When monoclinic Li2LaBiSe3S (space group Pm) is calculated with r2SCAN, the density ρ is 5.304 g cm⁻³, the average nearest-neighbor distance ⟨dNN⟩ is 2.757 angstrom, the a is 6.986 angstrom, the unit-cell edge length b is 4.163 angstrom, the unit-cell edge length c is 7.291 angstrom and the conventional unit cell angle β is 111.4 deg.

When YSeF (space group P-6m2) is calculated with r2SCAN+D3(BJ), the density ρ is 5.735 g cm⁻³, the average nearest-neighbor distance ⟨dNN⟩ is 2.535 angstrom and the average bond length from Y to its 3 closest atoms is 2.286 angstrom.

We ran r2SCAN on orthorhombic BaSrO4 (space group Pmmn) ((2,2) superlattice) and found that its density ρ is 4.759 g cm⁻³, its average nearest-neighbor distance ⟨dNN⟩ is 1.863 angstrom, its a is 4.393 angstrom, its unit-cell edge length b is 4.525 angstrom, its unit-cell edge length c is 10.14 angstrom and its average bond length from Sr to its 8 closest atoms is 2.609 angstrom.

We ran r2SCAN on tetragonal ZnNi2Ga (space group P4/mmm) and found that its density ρ is 8.923 g cm⁻³, its average nearest-neighbor distance ⟨dNN⟩ is 2.471 angstrom, its a is 2.861 angstrom, its unit-cell edge length c is 5.742 angstrom and its average distance from the Zn site to its 14 nearest neighbors is 2.656 angstrom.

We ran r2SCAN on tetragonal Ba2PdH4 (space group I4/mmm) and found that its density ρ is 5.125 g cm⁻³, its average nearest-neighbor distance ⟨dNN⟩ is 2.202 angstrom, its a is 4.089 angstrom, its unit-cell edge length c is 14.93 angstrom and its average distance from the Ba site to its 4 nearest neighbors is 2.602 angstrom.

We ran r2SCAN on orthorhombic Rb4PdPtH4 (space group Cmmm) and found that its density ρ is 4.586 g cm⁻³, its average nearest-neighbor distance ⟨dNN⟩ is 2.190 angstrom, its a is 6.082 angstrom, its unit-cell edge length b is 12.67 angstrom, its unit-cell edge length c is 6.083 angstrom and its average distance from the Rb site to its 5 nearest neighbors is 3.024 angstrom.

When tetragonal LiAgZnBr4 (space group I-4) is calculated with HSE06, the density ρ is 3.990 g cm⁻³, the average nearest-neighbor distance ⟨dNN⟩ is 2.494 angstrom, the a is 5.808 angstrom, the unit-cell edge length c is 12.33 angstrom, the average bond length from Ag to its 4 closest atoms is 2.718 angstrom and the average bond length from Li to its 4 closest atoms is 2.560 angstrom.

When cubic Sr4Au4Bi3Sb (space group P-43m) is calculated with r2SCAN, the density ρ is 8.739 g cm⁻³, the average nearest-neighbor distance ⟨dNN⟩ is 3.061 angstrom, the a is 7.104 angstrom, the average bond length from Bi to its 4 closest atoms is 3.092 angstrom and the average bond length from Sb to its 4 closest atoms is 3.030 angstrom.

When tetragonal BaGaGeF (space group P4/nmm) is calculated with r2SCAN, the density ρ is 5.597 g cm⁻³, the average nearest-neighbor distance ⟨dNN⟩ is 2.634 angstrom, the a is 4.256 angstrom, the unit-cell edge length c is 9.783 angstrom and the average distance from the Ga site to its 4 nearest neighbors is 2.634 angstrom.

We ran PBEsol on rhombohedral RbLaIn2Cl6 (space group R3) and found that its density ρ is 3.154 g cm⁻³, its average nearest-neighbor distance ⟨dNN⟩ is 2.877 angstrom, its a is 7.853 angstrom, its unit-cell edge length c is 19.72 angstrom and its average distance from the La site to its 6 nearest neighbors is 2.777 angstrom.

We ran r2SCAN+D3(BJ) on trigonal potassium silicide (KSi) (space group P3m1) and found that its density ρ is 1.672 g cm⁻³, its average nearest-neighbor distance ⟨dNN⟩ is 2.848 angstrom, its a is 3.951 angstrom, its unit-cell edge length c is 9.871 angstrom and its mean distance between the K site and its first-shell neighbors is 3.372 angstrom.

When monoclinic Ba3SrPd4Ag2 (space group C2) is calculated with r2SCAN, the density ρ is 7.220 g cm⁻³, the average nearest-neighbor distance ⟨dNN⟩ is 2.961 angstrom, the a is 7.560 angstrom, the unit-cell edge length b is 9.356 angstrom, the unit-cell edge length c is 7.556 angstrom and the conventional unit cell angle β is 100.9 deg.

When tetragonal Sr3ZnIn2 (space group P4/mmm) is calculated with r2SCAN, the density ρ is 4.815 g cm⁻³, the average nearest-neighbor distance ⟨dNN⟩ is 3.446 angstrom, the a is 3.912 angstrom, the unit-cell edge length c is 12.57 angstrom and the average distance from the Zn site to its 14 nearest neighbors is 3.635 angstrom.

We ran r2SCAN on orthorhombic Hf2TaN (space group Cmmm) and found that its density ρ is 14.16 g cm⁻³, its average nearest-neighbor distance ⟨dNN⟩ is 2.197 angstrom, its a is 4.732 angstrom, its unit-cell edge length b is 8.904 angstrom, its unit-cell edge length c is 3.072 angstrom and its average distance from the Ta site to its 2 nearest neighbors is 2.366 angstrom.

We ran r2SCAN on orthorhombic Ti2Mo (space group Cmcm) and found that its density ρ is 6.472 g cm⁻³, its average nearest-neighbor distance ⟨dNN⟩ is 2.562 angstrom, its a is 3.213 angstrom, its unit-cell edge length b is 13.03 angstrom, its unit-cell edge length c is 4.701 angstrom and its average distance from the Ti site to its 14 nearest neighbors is 2.973 angstrom.

When Ca2H2BrI (space group P4mm) is calculated with r2SCAN, the density ρ is 3.593 g cm⁻³, the average nearest-neighbor distance ⟨dNN⟩ is 2.598 angstrom, the a is 3.932 angstrom, the unit-cell edge length c is 8.640 angstrom and the average distance from the Ca site to its 4 nearest neighbors is 2.333 angstrom.

We ran r2SCAN on CsRbNa2Zr2O6 (space group Amm2) and found that its density ρ is 4.366 g cm⁻³, its average nearest-neighbor distance ⟨dNN⟩ is 2.227 angstrom, its a is 5.903 angstrom, its unit-cell edge length b is 6.088 angstrom, its unit-cell edge length c is 11.49 angstrom and its average bond length from Zr to its 5 closest atoms is 2.059 angstrom.

When rhombohedral LaOsH6 (space group R-3m) is calculated with r2SCAN, the density ρ is 7.266 g cm⁻³, the average nearest-neighbor distance ⟨dNN⟩ is 1.814 angstrom, the a is 4.805 angstrom, the unit-cell edge length c is 11.49 angstrom and the average distance from the La site to its 12 nearest neighbors is 2.631 angstrom.

When orthorhombic Ga5AlP4Bi2 (space group Pmm2) is calculated with r2SCAN, the density ρ is 5.364 g cm⁻³, the average nearest-neighbor distance ⟨dNN⟩ is 2.437 angstrom, the a is 4.050 angstrom, the unit-cell edge length b is 12.19 angstrom, the unit-cell edge length c is 5.754 angstrom and the average distance from the Bi site to its 4 nearest neighbors is 2.652 angstrom.

We ran r2SCAN on tetragonal RuNi2Zn3 (space group P4/mmm) and found that its density ρ is 9.432 g cm⁻³, its average nearest-neighbor distance ⟨dNN⟩ is 2.491 angstrom, its a is 2.898 angstrom, its unit-cell edge length c is 8.692 angstrom and its average distance from the Zn site to its 14 nearest neighbors is 2.676 angstrom.

When rhombohedral CaRuCu2 (space group R3m) is calculated with r2SCAN, the density ρ is 5.913 g cm⁻³, the average nearest-neighbor distance ⟨dNN⟩ is 2.523 angstrom, the a is 4.200 angstrom, the unit-cell edge length c is 14.79 angstrom and the average distance from the Ru site to its 7 nearest neighbors is 2.510 angstrom.

We ran r2SCAN on famatinite-type In3GaAs4 (space group I-42m) and found that its density ρ is 5.496 g cm⁻³, its average nearest-neighbor distance ⟨dNN⟩ is 2.536 angstrom, its a is 6.000 angstrom, its unit-cell edge length c is 11.98 angstrom and its average distance from the As site to its 4 nearest neighbors is 2.599 angstrom.

We ran r2SCAN on cubic Hf4N (space group Pm-3m) (-2.25% uniaxial strain parallel to [001]) and found that its density ρ is 13.39 g cm⁻³, its average nearest-neighbor distance ⟨dNN⟩ is 2.417 angstrom, its minimum first-shell distance around N is 2.199 angstrom, its d_max from N to its first coordination shell is 2.266 angstrom and its average strain perpendicular to the loading direction is 0.729 %.

Experiment gives NbP (tetragonal, I41md) a density of 6.54 g/cm³ (theoretical density). We ran PBEsol on orthorhombic niobium phosphide (NbP) (space group Pnma) and found that its density ρ is 6.481 g cm⁻³, its average nearest-neighbor distance ⟨dNN⟩ is 2.482 angstrom, its a is 5.967 angstrom, its unit-cell edge length b is 3.298 angstrom, its unit-cell edge length c is 6.451 angstrom and its average distance from the Nb site to its 6 nearest neighbors is 2.563 angstrom.